crystal	case	functional	remark	log10 θ_eq of the intact molecule at 250 °C, neglecting reactions
a-HfO₂ with a surface OH coverage of 6.7 per nm²	HfCl4 adsorbed on a full inhibitor layer of pivalic acid (bound by tBuCOOH + OH* → C5H9O2* + H2O; 3.3 per nm²), 1.19 nm² supercell, gas pressure 10 Pa	transition-state theory on optB88-vdW//r²SCAN+rVV10	not checked against measurements; it binds more strongly between the inhibitors; one patch of a glass that a learned potential made; rates may be too high at low temperature; with estimated vibrations	-7.7
α-cristobalite SiO₂(101) surface with 4.9 Si-H groups per nm²	RuO4 adsorbed, 1.63 nm² supercell, gas pressure 10 Pa	transition-state theory on r²SCAN+rVV10	not checked against measurements; a lower, reacted state exists	-8.6